Compound	Symmetry	Case	Theory	Remark	Nearest-neighbor In-O distance (charge state +3) [angstrom]	In displacement from the ideal lattice site, charge state +3 [angstrom]	Nearest-neighbor In-O distance (charge state +2) [angstrom]	In displacement from the ideal lattice site, charge state +2 [angstrom]	Nearest-neighbor In-O distance (charge state -1) [angstrom]	In displacement from the ideal lattice site, charge state -1 [angstrom]
ZrSiO4	I41/amd	In on Si's site	r2SCAN meta-GGA	this charge state isn't settled	1.96	1.68	1.92	1.40	1.93	0.02